Computed values

[r2SCAN+rVV10] pristine Cu(110) surface, reaction WCl5 → WCl4* + Cl* (dissociative adsorption), 1.08 nm² surface cell: d(W–Cl) at the TS (bond cleaved) = 3.19 angstrom, lower bound on the imaginary frequency of the transition state = 36 cm^-1